DFT results

rVV10 predicts that monoclinic C₃H₃ClN₂O₃ in P2₁/m, No. 11 has an energy of formation of -0.17 eV per atom.